Simulation summary

* Al_i in amorphous TeO2, +3 charge state, average over supercells: HSE06 on r2SCAN geometries (remark: not checked against measurements; a learned potential made the glass; a saddle is unconfirmed; a lower path may be missing) barrier to diffuse 10 Å from its lowest-energy site 3.01 eV
* AlF2I adsorbed on the Al/Ni-terminated NiAl(110) surface: optB88-vdW//rev-vdW-DF2 (remark: the same calculation in rev-vdW-DF2 missed its lab check on binding energies; a bond is so stretched that an adsorbate may be little more than its pieces) harmonic ΔG_ads at 200 °C, 10 Pa -0.71 eV, harmonic ΔG_ads at 300 °C, 10 Pa -0.45 eV, harmonic ΔG_ads at 400 °C, 10 Pa -0.19 eV
* adsorbate-free monoclinic HfO2(-111), reaction Hf(NEtMe)4 → Hf(NEtMe)3* + NEtMe* (dissociative adsorption), surface supercell of 1.31 nm²: r2SCAN+rVV10 (remark: crowded by its periodic images; the saddle covers only a later part of the step) ZPE contribution to the saddle-point energy relative to the separated reactants 0.01 eV
* gas-phase dissociation Hf(CH2tBu)Cl3⁺ (rearranged) → HfCl3 + CH2tBu⁺ (rearranged): ωB97M-V//ωB97X-D3(BJ) (remark: not checked against measurements) dissociation energy at 0 K 0.87 eV
* pre-reactive complex in the gas-phase reaction of HfI4 with Si(OCH3)(OSiH3)3 to give Hf(CH3O)I3 and SiI(OSiH3)3, singlet; second reactant: a molecular model of a methoxy group; surface modeled: silica: ωB97X-D3(BJ) ΔS with respect to the free reactants at 298 K and 1 bar -227.2 J/(mol K), hafnium–oxygen interatomic distance for the additional bond joining the reactants 2.33 Å, Hf-O MBO (additional reactant–reactant bond) 0.29, net charge of the first reactant fragment from Hirshfeld population analysis -0.22 e
* amorphous Ta2O5 with 4.7 OH per nm², reaction O-H* + Hf(NMe2)4 → O-Hf(NMe2)3* + HNMe2 (Hf(NMe2)4 = tetrakis(dimethylamido)hafnium) at a full inhibitor layer of (dimethylamino)trimethylsilane (bound by SiMe3(NMe2) + H* → SiC3H9* + C2H7N; 3.9 per nm²), less one molecule per cell,, 1.27 nm² cell: r2SCAN+rVV10 (remark: not checked against measurements; one patch of a glass that a learned potential made; the slab has a lower form) reaction energy from the separated reactants to the adsorbed products -0.94 eV, E(separated products) − E(separated reactants) -0.92 eV
* 5-layer stack of MoS2 in AbA BcB CbC AcA CaC stacking, stacking listed bottom to top, anions in uppercase: DFT (LDA) (remark: not checked against measurements) separation of the closest atomic planes of layers 1 and 2 (numbered bottom to top) 2.894 Å, separation of the closest atomic planes of layers 2 and 3 (numbered bottom to top) 2.927 Å, separation of the closest atomic planes of layers 3 and 4 (numbered bottom to top) 2.898 Å, separation of the closest atomic planes of layers 4 and 5 (numbered bottom to top) 2.926 Å
* zinc-blende GaAs (F-43m), substitutional vanadium on the Ga site, charge q = 0, 2S = 2, n_def = 1×10²⁰ cm⁻³: PBEsol (partly with r2SCAN force constants) + T-matrix and Boltzmann transport (remark: the same calculation in r2SCAN missed its lab check; leaves out scattering by the defect's spin or reorientation; from a small supercell, whose images affect the defect strongly) average phonon-defect relaxation rate 1/τ at 0.5 THz, force-constant change only 0.034 ns⁻¹, average phonon-defect relaxation rate 1/τ at 1 THz, force-constant change only 0.76 ns⁻¹, average phonon-defect relaxation rate 1/τ at 1.5 THz, force-constant change only 7.2 ns⁻¹, average phonon-defect relaxation rate 1/τ at 2 THz, force-constant change only 30 ns⁻¹, average phonon-defect relaxation rate 1/τ at 3 THz, force-constant change only 27 ns⁻¹, average phonon-defect relaxation rate 1/τ at 4 THz, force-constant change only 2.4 ns⁻¹
* wurtzite ZnO, substitutional N on the O site (N(O)), charge 0, spin 1/2, about Cs symmetry, nucleus: O with 4 Zn at 1.97 to 1.99 Å, 3.16 Å from the atom with the most spin, mean of 2 alike: r2SCAN on HSE06 geometries (remark: its structure isn't quite that of the measured centre; in a test radical the isotropic part was over 25% off the all-electron value) isotropic part of the ¹⁷O hyperfine tensor -8.02 MHz, ¹⁷O axial hyperfine parameter b with A∥ = a + 2b -5.53 MHz
* amorphous InGaZnO4, O atom (neighbours Ga at 1.93 Å (which has 5 O), In at 2.05 Å (5 O), In at 2.10 Å (6 O), Zn at 2.34 Å (5 O)), defect-free, quenched sample 1, 1 eV broadening, energy scale calibrated to ZnO's measured peak: r2SCAN with a full core hole (remark: not checked against measurements; a learned potential made the glass) absolute height of the 1st of 2 peaks in the oxygen K-edge absorption spectrum 1.02 Mb, absolute height of the 2nd of 2 peaks in the oxygen K-edge absorption spectrum 0.80 Mb
* Ga-doped wurtzite AlN with Ga on 16.7% of cation sites, 0 GPa, Al40Ga8N48 quasirandom supercell, single configuration: DFT-r2SCAN lattice parameter a 3.119 Å, unit-cell edge c 5.019 Å
* glassy Si2N2O, reaction Si-N + NH3 → Si-NH2 + H-N of one molecule with one Si-N bond, single site selected for low ETS, d(Si–N) = 1.76 Å, attacked Si bonded to 2 O + 2 N, leaving N to 3 Si, ∠Si–N–Si = 116° and 130° from this bond: r2SCAN on r2SCAN+rVV10 geometries (remark: barely checked against measurements; a learned potential made the glass; probably about 0.2 eV too low, to judge by coupled cluster on molecules) transition state energy ETS (referenced to the free gas and pristine glass) 0.70 eV, ΔE‡ relative to the molecule's lowest minimum beside the bond 0.56 eV
* polar o-ZrO2 with 6.25% of the cations replaced by Gd and 1.56% of the O sites left vacant as compensation, film orientation (001), biaxial strain +2%, one Zr30Gd2O63 SQS, switching path: uniform, via Pbcm, oxygen through the cation planes: HSE06 on r2SCAN+rVV10 geometries (remark: not checked against measurements) polarisation switching barrier 191.7 meV per formula unit
* gas-phase dissociation MoMe(CO) → Mo(CO) + CH3: r2SCAN-D4//ωB97X-D3(BJ) (remark: not checked against measurements) bond dissociation energy D_0 2.41 eV
* decomposition of surface-bound C2H4 to surface-bound CH2CH and hydrogen adatom on W(110): harmonic transition-state theory on optB88-vdW//rev-vdW-DF2 (remark: the same calculation in rev-vdW-DF2 missed its lab check on barriers) log10(kf/s⁻¹) at 200 °C 10.7, log10(kf/s⁻¹) at 300 °C 11.1, log10(kf/s⁻¹) at 400 °C 11.5, log10 kb (s⁻¹ per site, unit coverages) at 300 °C 4.9, log10 of the reactive sticking coefficient at 300 °C 0.0
* non-crystalline In–Ga–Zn oxide with [In]:[Ga]:[Zn] = 2:2:1, In atom (bonded to 6 O; to 5 O without the defect; 2.92 Å from the defect) at interstitial H (charge -1; as a hydroxyl; nearest metals Ga at 2.7 Å, Zn at 2.7 Å, In at 2.9 Å, In at 2.9 Å and In at 3.1 Å): LAK on r2SCAN geometries (remark: such values missed their lab check, which had only other elements; a learned potential made the glass; metals trap two of the electrons, and in HSE06 such forms are almost never as stable as charge +1) quadrupole coupling constant C_Q of ¹¹⁵In -231 MHz
* a-InGaO (In:Ga = 1:5), In atom (neighbours O at 2.13, 2.14, 2.16, 2.17, 2.22 and 2.43 Å; nearest metal Ga at 3.06 Å; 3.64 Å from the defect) at an O vacancy (charge +1; the missing O was bonded to 3 Ga; nearest metals Ga at 1.5 Å, Ga at 2.4 Å, Ga at 2.7 Å, Ga at 2.8 Å and Ga at 3.1 Å): LAK on r2SCAN geometries (remark: a learned potential made the glass; it may ionize in a larger cell; this form is never the stable one in HSE06) s-orbital spin population in the atom's PAW sphere 0.003 electrons, atomic p spin population (PAW sphere) 0.000 electrons, local d spin magnetization in the PAW sphere 0.000 electrons
* gaseous IrCl3⁺, doublet, cation of: iridium trichloride: PBE0-D3(BJ)//ωB97X-D3(BJ) (remark: a ground state's spin is unsure) relative electronic energy of the quartet state (doublet = 0) 0.02 eV
* pair of neutral Br and Rh atoms in vacuum, energies in the center-of-mass system, collision at zero impact parameter, lowest state found: scalar-relativistic CCSD(T) (remark: not checked against measurements) distance of closest approach at 1 eV 1.792 Å, distance of closest approach at 3 eV 1.717 Å, distance of closest approach at 10 eV 1.565 Å, distance of closest approach at 30 eV 1.367 Å, distance of closest approach at 100 eV 1.121 Å, distance of closest approach at 300 eV 0.892 Å
* fluorine at the coincidence-lattice interface of molybdenum (110) with the nitrogen-terminated (0001) face of WC-type TaN, area per solute 1.05 nm², supercell with 15:14 surface cells, rotation angle 0.4°, in-plane strains in TaN of 1.4% and -0.7%: RPBE (remark: the same calculation in r2SCAN missed its lab check; an idealized interface, with no sites tried inside the TaN; the fracture surfaces are metastable) Rice-Wang change in cleavage work per impurity atom (negative when embrittling), impurity left on the Mo side of the cleaved interface -3.95 eV
* gaseous MoMe(CO)2⁺, triplet, cation of: dicarbonyl(methyl)molybdenum: ωB97X-D3(BJ) charge on the Mo atom from Hirshfeld population analysis (HPA) 0.79 e, charge on the methyl ligand from Hirshfeld population analysis 0.01 e, q_Hirshfeld per CO ligand 0.10 e, spin population (Hirshfeld) of the molybdenum atom 1.67, Hirshfeld spin population on the methyl ligand 0.09, spin population of each coordinated CO from Hirshfeld analysis 0.12
* gas-phase reaction WO2Cl2 + H2 → WO2HCl + HCl: transition-state theory on CCSD(T)//PBE0-D3(BJ) (remark: not checked against measurements) base-10 logarithm of the per-molecule reaction rate in s⁻¹ at 200 °C and p(co-reactant) = 100 Pa -12.6, base-10 logarithm of the per-molecule reaction rate in s⁻¹ at 300 °C and p(co-reactant) = 100 Pa -9.7, base-10 logarithm of the per-molecule reaction rate in s⁻¹ at 400 °C and p(co-reactant) = 100 Pa -7.7
* reaction CH3C(CH)NC* + O* → CH3C(C)NC* + OH* on the Ni(111) surface: harmonic transition-state theory on r2SCAN+rVV10//rev-vdW-DF2 (remark: the same calculation in rev-vdW-DF2 missed its lab check on barriers) log10 of the site-normalized forward rate constant in s⁻¹ at unit coverages, 200 °C 1.7, log10 of the site-normalized forward rate constant in s⁻¹ at unit coverages, 300 °C 3.7, log10 of the site-normalized forward rate constant in s⁻¹ at unit coverages, 400 °C 5.2, log10 kb (s⁻¹ per site, unit coverages) at 300 °C 3.2
* model 2 of the amorphous SiO2/amorphous InGaZnO4 heterostructure, O atom (bonded to 1 Si at 1.59 Å and 1 In at 2.05 Å with an angle of 128°; 1.8 Å into the amorphous SiO2 from the interface) in a stack: HSE06 ΔSCF (remark: atoms' shifts narrowly missed their lab check; one small model of the interface; includes this model's interface dipole) O 1s binding energy shift relative to the average inside the amorphous InGaZnO4 -0.35 eV